[r2SCAN] LaSc5Ru6 (#71): real part ε_1 of the complex permittivity for 633 nm light = 1.9, imaginary part of the dielectric function at 633 nm = 15
[r2SCAN] Y2Zn12Ga5 (#166): real part ε_1 of the complex permittivity for 633 nm light = -10, imaginary part of the dielectric function at 633 nm = 35
[r2SCAN] Ba2AlGe3 (Fmmm): real part ε_1 of the complex permittivity for 633 nm light = 5.6, imaginary part of the dielectric function at 633 nm = 9.3
[r2SCAN] La3Cu8Zn (#156): real part ε_1 of the complex permittivity for 633 nm light = -8.8, imaginary part of the dielectric function at 633 nm = 21
[r2SCAN] CaYPt4In2 (#187): real part ε_1 of the complex permittivity for 633 nm light = -3.7, imaginary part of the dielectric function at 633 nm = 12
[r2SCAN] CuSbSe (#198): real part ε_1 of the complex permittivity for 633 nm light = -0.41, imaginary part of the dielectric function at 633 nm = 17
[r2SCAN] Cs2Na(CO3)2 (R-3m): real part ε_1 of the complex permittivity for 633 nm light = 1.2, imaginary part of the dielectric function at 633 nm = 0.83
[r2SCAN] SrMnGa2Ge (#123): real part ε_1 of the complex permittivity for 633 nm light = 5.4, imaginary part of the dielectric function at 633 nm = 21